Computed values

Calculations on monoclinic Ag2Hf2NbPO10 [C2, monoclinic] with r2SCAN+D3(BJ) (remark: doubtful: it includes the strain energy of another functional's geometry) yield a mixing energy relative to AgHfPO5 and AgHfNbO5 in the C2/c structure of 9.535 meV atom⁻¹.